{"formula": "one nitrogen atom introduced into the amorphous W2C structure", "case": "mean over cells, without zero-point energy", "xc": "PBEsol on rescaled r2SCAN geometries", "remark": "not checked against measurements; a most stable site has a host atom moved to another place, and a lower one may have been missed; a learned potential made the glass", "absorption energy per atom at the most stable site relative to N2 gas [eV]": -1.32}
{"formula": "amorphous indium zinc oxide with an atomic In:Zn ratio of 2:1", "case": "In atom (with a share of the trapped electrons; neighbours O at 2.13, 2.15 and 2.24 Å; nearest metal Zn at 3.20 Å; 1.56 Å from the defect) at an O vacancy (charge 0; the missing O was bonded to 3 In; nearest metals In at 1.6 Å, In at 2.0 Å, In at 2.4 Å, Zn at 3.1 Å and In at 3.5 Å)", "xc": "LAK on r2SCAN geometries", "remark": "such values missed their lab check, which had only other elements; a learned potential made the glass", "¹¹⁵In nuclear quadrupole coupling constant (C_Q) [MHz]": 308, "quadrupolar asymmetry": 0.43}
{"formula": "cyclo[C(CH)CHCHCHCH]* → cyclo[C(C)CHCHCHCH]* + H* on the Si-terminated HfSi(210) surface (b < c < a setting)", "xc": "rev-vdW-DF2", "remark": "not checked against measurements", "reaction energy relative to isolated adsorbed species, without coadsorbate interactions [eV]": 0.24}
{"formula": "4H-silicon carbide", "sg": "P63mc", "case": "vanadium replacing Si paired with H in an interstitial position, 4H polytype, charge 0, spin 1, on the quasi-cubic site of Si, about Cs symmetry, nucleus: Si with 4 C at 1.84 to 1.89 Å, 3.12 Å from the atom with the most spin, mean of 2 alike", "xc": "HSE06", "remark": "the isotropic part lacks core polarization", "smallest-magnitude principal value of the ²⁹Si hyperfine tensor [MHz]": -5.17, "²⁹Si principal hyperfine coupling constant (intermediate in magnitude) [MHz]": -5.67, "²⁹Si A-tensor eigenvalue of greatest magnitude [MHz]": -7.25}